DFT results

DFT (LDA) gives a (112̄0) slab of rhombohedral Al₂PAs (R3m, #160) (4.0 Å thick film) (remark: doubtful: it includes the strain energy of another functional's geometry) an E_surf of 0.79 J/m².
DFT (PBEsol) gives a (110) slab of B3 aluminum antimonide (8.7 Å thick film) an E_surf of 0.62 J/m².